DFT results

When F6PdSr [Fm-3m] is calculated with r2SCAN (remark: doubtful), the directionally averaged hole effective mass (harmonic mean) is 5.843 m_0.
When Al3BInN5 [R3m] is calculated with optB88-vdW, the directionally averaged hole effective mass (harmonic mean) is 0.716 m_0.
We ran r2SCAN+D3(BJ) on AsGaGeTe [P3m1] (remark: doubtful: the gap is so narrow that the bands may be inverted) and found that its directionally averaged hole effective mass (harmonic mean) is 0.174 m_0.
When MgZn2Al2O6 [R3m] is calculated with PBEsol, the directionally averaged hole effective mass (harmonic mean) is 1.116 m_0, the Voigt–Reuss–Hill shear modulus is 55.37 GPa, the polycrystalline Young's modulus (Hill) is 149.9 GPa, the single-crystal elastic constant C11 is 246.1 GPa and the single-crystal elastic constant C12 is 152.4 GPa.
When BaAg2SiSe2S2 [Fmm2] is calculated with MS1, the directionally averaged hole effective mass (harmonic mean) is 0.517 m_0.
When O2Sc2Se [P-3m1] is calculated with r2SCAN, the directionally averaged hole effective mass (harmonic mean) is 0.504 m_0.
We ran r2SCAN on CdHg3Zn4Se8 [P3m1] (remark: doubtful: the gap is so narrow that the bands may be inverted) and found that its directionally averaged hole effective mass (harmonic mean) is 0.132 m_0.
We ran r2SCAN+D3(BJ)-ATM on Br3I2NbRb2Se [Fmm2] (remark: doubtful) and found that its directionally averaged hole effective mass (harmonic mean) is 1.152 m_0.
When vacancy-ordered double perovskite Cs2ZrBr6 [Fm-3m] is calculated with r2SCAN (remark: doubtful), the directionally averaged hole effective mass (harmonic mean) is 1.399 m_0.
When Pb5SnSe3Te3 [P3m1] is calculated with r2SCAN (remark: doubtful), the directionally averaged hole effective mass (harmonic mean) is 0.117 m_0.
When FInO3Se [P2_1/m] is calculated with N12, the directionally averaged hole effective mass (harmonic mean) is 1.643 m_0.
When Ca2Zn2SeTe3 [Cm] is calculated with r2SCAN+D4, the directionally averaged hole effective mass (harmonic mean) is 0.707 m_0.
When MgYNO [P4/mmm] is calculated with r2SCAN+rVV10 (remark: doubtful), the directionally averaged hole effective mass (harmonic mean) is 0.360 m_0.
When FrLiHgTeSe [C2221] is calculated with PBEsol, the directionally averaged hole effective mass (harmonic mean) is 0.276 m_0, the Voigt–Reuss–Hill shear modulus is 11.32 GPa, the polycrystalline Young's modulus (Hill) is 29.03 GPa, the ω_max(Γ) of the simulation cell is 284.9 cm-1, the formation energy referenced to the I-4m2 phases of FrLiHgSe2 and FrLiHgTe2 is 8.632 meV per atom and the polycrystalline Poisson's ratio ν (Hill average) is 0.282.
When Ir2BiSbP2 [P21] is calculated with r2SCAN, the directionally averaged hole effective mass (harmonic mean) is 0.419 m_0, the ω_max(Γ) of the simulation cell is 462.6 cm-1 and the formation energy referenced to the P21/c phases of IrSbP and IrBiP is 8.903 meV per atom.
We ran r2SCAN on SnGeS4 [Pc] and found that its directionally averaged hole effective mass (harmonic mean) is 0.829 m_0, its ω_max(Γ) of the simulation cell is 411.8 cm-1 and its formation energy referenced to the Pna21 phases of SnS2 and GeS2 is -4.658 meV per atom.
When O6PtSeSr [P312] is calculated with r2SCAN+D3(BJ)-ATM, the directionally averaged hole effective mass (harmonic mean) is 4.005 m_0.
When GeO5SiZn [C2/c] is calculated with r2SCAN+D3(BJ) (remark: doubtful), the directionally averaged hole effective mass (harmonic mean) is 2.514 m_0.
We ran r2SCAN on Ag2CaSe4Sn [I-4] (remark: doubtful) and found that its directionally averaged hole effective mass (harmonic mean) is 0.800 m_0.
We ran PBEsol on MgCdO2 [Pmmn] (remark: doubtful) and found that its directionally averaged hole effective mass (harmonic mean) is 1.322 m_0.
When Al6As5Sb [P-4m2] is calculated with HSE06 (remark: doubtful), the directionally averaged hole effective mass (harmonic mean) is 0.293 m_0.
We ran HSE06+D3(BJ) on In6S5Te [Cm] and found that its directionally averaged hole effective mass (harmonic mean) is 0.323 m_0, its Voigt–Reuss–Hill shear modulus is 17.02 GPa, its polycrystalline Young's modulus (Hill) is 43.47 GPa, its ω_max(Γ) of the simulation cell is 316.6 cm-1, its formation energy referenced to the R-3m phases of InTe and InS is 13.43 meV per atom and its polycrystalline Poisson's ratio ν (Hill average) is 0.277.
We ran r2SCAN on B8P5Sb3 [Pm] and found that its directionally averaged hole effective mass (harmonic mean) is 0.364 m_0.
We ran r2SCAN on AuBO2 [Cc] (remark: doubtful: two programs disagree under PBEsol) and found that its directionally averaged hole effective mass (harmonic mean) is 0.615 m_0.